{"compound": "Cs2BeSnTe4", "space_group": "C2/c", "system": "temperature: 300", "method": "Boltzmann equation in PET-MAD, on a structure that the potential relaxed and DFT didn't", "share of the lattice thermal conductivity that is tunnelling between modes at 300 K by the Boltzmann equation in a learned potential [%]": 28.00, "share of the heat-carrying phonons' scattering that is by four-phonon collisions at 300 K by the Boltzmann equation in a learned potential [%]": 9.9, "free path beyond which half of the heat is carried at 300 K by the Boltzmann equation in a learned potential [nm]": 16.5, "lattice thermal conductivity along a at 300 K by the Boltzmann equation in a learned potential [W/(m K)]": 0.39, "lattice thermal conductivity along b at 300 K by the Boltzmann equation in a learned potential [W/(m K)]": 0.44, "lattice thermal conductivity along c at 300 K by the Boltzmann equation in a learned potential [W/(m K)]": 0.22}
{"compound": "rhombohedral ScZr2Ti2Ni4CuGe5", "space_group": "R3m", "system": "temperature: 300", "method": "Boltzmann equation in PET-MAD, on a structure that the potential relaxed and DFT didn't", "share of the lattice thermal conductivity that is tunnelling between modes at 300 K by the Boltzmann equation in a learned potential [%]": 2.42, "share of the heat-carrying phonons' scattering that is by four-phonon collisions at 300 K by the Boltzmann equation in a learned potential [%]": 2.7, "free path beyond which half of the heat is carried at 300 K by the Boltzmann equation in a learned potential [nm]": 43.5, "lattice thermal conductivity along a at 300 K by the Boltzmann equation in a learned potential [W/(m K)]": 9.75, "lattice thermal conductivity along b at 300 K by the Boltzmann equation in a learned potential [W/(m K)]": 9.75, "lattice thermal conductivity along c at 300 K by the Boltzmann equation in a learned potential [W/(m K)]": 6.82}